{"formula": "Mg2AlBiO6 (magnesium aluminum bismuth oxide)", "sg": "R3", "case": "+1.6% biaxial strain in the (0001) plane", "xc": "r²SCAN", "remark": "doubtful", "directional harmonic mean hole mass ⟨1/mh*⟩⁻¹ [m0]": 2.159}
{"formula": "TlGaF6 (thallium gallium fluoride)", "sg": "R-3", "xc": "HSE06", "remark": "doubtful", "directional harmonic mean hole mass ⟨1/mh*⟩⁻¹ [m0]": 2.068}
{"formula": "C3H5N9", "sg": "P-1", "case": "at 4.5 GPa", "xc": "rVV10", "remark": "doubtful", "directional harmonic mean hole mass ⟨1/mh*⟩⁻¹ [m0]": 4.685}
{"formula": "Al3ScS4F4", "sg": "P3m1", "xc": "r2SCAN+rVV10", "remark": "doubtful", "directional harmonic mean hole mass ⟨1/mh*⟩⁻¹ [m0]": 3.039}
{"formula": "C2H6Mg", "sg": "P2_1/c", "xc": "rVV10", "remark": "doubtful", "directional harmonic mean hole mass ⟨1/mh*⟩⁻¹ [m0]": 2.044}
{"formula": "C34H20F4O2", "sg": "P-1", "case": "at 3 GPa", "xc": "r2SCAN+rVV10", "remark": "doubtful", "directional harmonic mean hole mass ⟨1/mh*⟩⁻¹ [m0]": 1.340}
{"formula": "Na2ThSb2", "sg": "P-3m1", "case": "+0.75% shear strain between [1-100] and [11-20]", "xc": "HISS", "directional harmonic mean hole mass ⟨1/mh*⟩⁻¹ [m0]": 0.309}
{"formula": "BaC2 (barium carbide)", "sg": "C2/m", "xc": "PBEsol", "directional harmonic mean hole mass ⟨1/mh*⟩⁻¹ [m0]": 3.243}
{"formula": "Na2AgTlF6 (sodium silver thallium fluoride)", "sg": "R3", "xc": "PBEsol", "remark": "doubtful", "directional harmonic mean hole mass ⟨1/mh*⟩⁻¹ [m0]": 5.225}
{"formula": "In4SiO8", "sg": "C2/m", "case": "at 4 GPa", "xc": "r²SCAN", "remark": "doubtful", "directional harmonic mean hole mass ⟨1/mh*⟩⁻¹ [m0]": 3.792}
{"formula": "CaAl2S4 (calcium aluminum sulfide)", "sg": "I422", "case": "+1.6% uniaxial strain along [100]", "xc": "TASK", "remark": "doubtful", "directional harmonic mean hole mass ⟨1/mh*⟩⁻¹ [m0]": 1.160}
{"formula": "GaS (gallium sulfide)", "sg": "R-3m", "case": "-1% biaxial strain in the (10-10) plane", "xc": "rev-vdW-DF2", "directional harmonic mean hole mass ⟨1/mh*⟩⁻¹ [m0]": 0.357, "E(ε) − E(0) [meV per atom]": 1.351, "mean in-plane stress (negative in compression) [GPa]": -0.807}